{"formula": "adsorbate-free α-Fe2O3(01-12)", "case": "reaction Fe* + NbF5(g) → [1 Nb in Fe's place, with 2 F adsorbed]* + FeF3(g) at a top Fe atom (originally bonded to 5 O), 1.35 nm² cell", "xc": "HSE06-D3(BJ)//r2SCAN+rVV10", "remark": "not checked against measurements", "reaction energy of the conversion [eV]": -0.50}